Computed values

CrVO3 (space group R-3) / r²SCAN+U / net moment: 0.00 μB per atom
tetragonal AlSn2Zr5 (space group I4/mcm) / r²SCAN / net moment: 0.06 μB per atom
Rb2PuO2Cl4 (space group C2/m) / r²SCAN+U / net moment: 0.22 μB per atom
monoclinic AuO6RhSr2 (space group C2/m) / r²SCAN / net moment: 0.00 μB per atom
Ba7Mg2Au2 (space group Cmmm) / r²SCAN / net moment: 0.02 μB per atom
monoclinic Br2Cl6Tl3U (space group C2/m) / r²SCAN+rVV10 / net moment: 0.08 μB per atom
monoclinic Ag2Mn3O12V3 (space group C2/c) / r²SCAN+U / net moment: 0.70 μB per atom
monoclinic CaFeLaMoO6 (space group Pc) / r²SCAN+U / net moment: 0.30 μB per atom
triclinic AgAs2F12 (space group P-1) / r²SCAN+rVV10 / net moment: 0.07 μB per atom
monoclinic F6HgLi2Ni (space group P21/c) / r²SCAN+U / net moment: 0.00 μB per atom
rhombohedral Co2CrO24P6Ti3 (space group R3) / r²SCAN+U / net moment: 0.28 μB per atom
orthorhombic CoFeS3 (space group Cmc21) / r²SCAN / net moment: 0.00 μB per atom
tetragonal O6RuSbZn (space group P42nm) / r²SCAN / net moment: 0.00 μB per atom
monoclinic Cu2O5Se (space group C2/m) / r²SCAN / net moment: 0.00 μB per atom
orthorhombic FePdPt14 (space group Amm2) / r²SCAN / net moment: 0.51 μB per atom
monoclinic AcMnSe3Tl (space group P21/m) / r²SCAN+rVV10 / net moment: 0.00 μB per atom